Computed values

ωB97M-V/SMD//B3LYP-D4 with no outer waters run on aqueous [Ti(NH2OH)(H2O)5]³⁺, octahedral, doublet, ligand bound by 1 O on N, protonated at amine N; ligand, in any protonation state: hydroxylamine finished: intrinsic atomic orbital (IAO) charge of the Ti atom = 1.46 e, IAO charge on the NH₂OH ligand = 0.43 e, mean q_IAO per H₂O ligand = 0.22 e, intrinsic atomic orbital (IAO) charge of the most positive hydrogen = 0.452 e, Ti spin population = 1.00